DFT results

FeGeSi [Ima2, no. 46]
functional: PBEsol
unit cell dimension a: 4.809 Å
b-axis lattice constant: 5.692 Å
c lattice constant: 5.685 Å
ρ: 6.682 g cm⁻³
mean nearest-neighbour distance: 2.433 Å
shortest interatomic distance: 2.405 Å